First-principles data

Calculations on the reaction Sc(Me-amd)Cp2(g) + 1/2 Si2Cl6(g) → ScSi(s) + 2 CpH(g) + 2 C2H2(g) + N2(g) + 3 HCl(g) (Me-amd: N,N'-dimethylacetamidinate) with CCSD(T) with measured sublimation enthalpies and rev-vdW-DF2's formation energy of the solid yield a ΔH_rxn(298 K) of 9.50 eV.

Calculations on the reaction Co(CH2CHCH2)(CO)3(g) + 3/2 HCHO(g) → Co(s) + 3/2 C2H2(g) + 9/2 CO(g) + 5/2 H2(g) with ωB97M(2) with measured sublimation enthalpies (remark: the same calculation in ωB97M-V missed its lab check) yield a ΔH_rxn(298 K) of 6.79 eV.

With ωB97M(2) with measured sublimation enthalpies, we obtain for the reaction Ir(hfac)(CO)2(g) + 15/4 O2(g) → Ir(s) + 5/2 CF2O(g) + 9/2 CO2(g) + HF(g) (hfac: hexafluoroacetylacetonate) (remark: the same calculation in ωB97M-V missed its lab check) a ΔH_rxn(298 K) of -16.52 eV.

With ωB97M-V with measured sublimation enthalpies and rev-vdW-DF2's formation energy of the solid, we obtain for the reaction 2 NiCp(NO)(g) + 5 [Al(CH3)2Cl]2(g) + 25/2 H2(g) → Ni2Al3(s) + 2 AlCp(g) + 5 Al(CH3)Cl2(g) + 15 CH4(g) + 2 NH3(g) + 2 H2O(g) (remark: this method missed its lab check) a ΔH_rxn(298 K) of -11.82 eV.

With ωB97M(2) with measured sublimation enthalpies and rev-vdW-DF2's formation energy of the solid, we obtain for the growth of solid Ti5Si3 from vapor-phase reactants (5 TiF4 + 24 SiH2Cl2 → Ti5Si3 + 5 SiF4↑ + 16 SiHCl3↑ + 16 H2↑) (remark: the same calculation in ωB97M-V missed its lab check) a ΔH_rxn(298 K) of -8.50 eV.

Calculations on the reaction Cu(acac)2(g) + 2/3 CH3CH(CH3)OH(g) → Cu(s) + 2 CH3C(CH3)O(g) + 2 CH2CO(g) + C2H2(g) + 2/3 H2O(g) (acac: acetylacetonate) with ωB97M-V with measured sublimation enthalpies (remark: this method missed its lab check) yield a ΔH_rxn(298 K) of 4.28 eV.

With ωB97M(2) with measured sublimation enthalpies and rev-vdW-DF2's formation energy of the solid, we obtain for the reaction MoCl5(g) + 3/2 Si3H8(g) → MoSi2(cr) + 5/2 SiCl2(g) + 6 H2(g) (remark: the same calculation in ωB97M-V missed its lab check) a ΔH_rxn(298 K) of -3.04 eV.

With CCSD(T) with measured sublimation enthalpies, we obtain for the reaction Ru(tmm)(CO)3(g) + 26/9 O3(g) → Ru(s) + 4 CO2(g) + 3 CO(g) + 7/3 H2(g) + 2/3 H2O(g) (tmm: trimethylenemethane) a ΔH_rxn(298 K) of -21.74 eV.

With ωB97M(2) with measured sublimation enthalpies, we obtain for the reaction Ni(tmeda)Cl2(g) + 1/2 N2H4(g) → Ni(s) + tmeda(g) + 1/2 N2(g) + 2 HCl(g) (tmeda: tetramethylethylenediamine) (remark: the same calculation in ωB97M-V missed its lab check) a ΔH_rxn(298 K) of 0.98 eV.

Calculations on the reaction 1/2 [RuCl2(CO)3]2(g) + 7 AlH3(N(CH3)3)(g) → RuAl6(s) + AlHCl2(g) + 7 N(CH3)3(g) + 3 CO(g) + 10 H2(g) with CCSD(T) with measured sublimation enthalpies and rev-vdW-DF2's formation energy of the solid yield a ΔH_rxn(298 K) of -1.07 eV.

Calculations on the reaction Rh(acac)3(g) + 69/2 O3(g) → Rh(s) + 15 CO2(g) + 69/2 O2(g) + 21/2 H2O(g) (acac: acetylacetonate) with ωB97M(2) with measured sublimation enthalpies (remark: the same calculation in ωB97M-V missed its lab check) yield a ΔH_rxn(298 K) of -138.63 eV.

Calculations on the reaction 5 MoO2Br2(g) + 18 SiH3N(CH3)2(g) → Mo5Si3(s) + 18 HN(CH3)2(g) + 5 SiBr2(g) + 10 SiO(g) + 18 H2(g) with CCSD(T) with measured sublimation enthalpies and rev-vdW-DF2's formation energy of the solid yield a ΔH_rxn(298 K) of 12.42 eV.